Computed values

An In atom (with a share of the trapped electrons; neighbours O at 2.12, 2.14, 2.39 and 2.43 Å; nearest metal Ga at 2.64 Å; 1.92 Å from the defect) at an O vacancy (charge 0; the missing O was bonded to 1 In, 1 Ga and 2 Zn; nearest metals Ga at 1.5 Å, In at 1.9 Å, Zn at 2.4 Å, Zn at 2.5 Å and Zn at 3.6 Å) in amorphous InGaZnO4 of low density (5.24 g/cm³) was studied in r²SCAN (remark: a learned potential made the glass), where its increase in s-electron count within the atomic sphere relative to the same atom without the defect equals 0.13.